Calculated properties

TM predicts that CoNiAgCu in Pmm2, orthorhombic (ε_[001] = +1%, uniaxial) has a density of states within about 0.2 eV of the Fermi energy of 0.772 states/eV per atom, an average Fermi velocity of 3.381 10⁵ m/s, a spin polarization near the Fermi level of -49.89 % and a largest local spin magnetic moment μ_spin of 1.803 μ_B.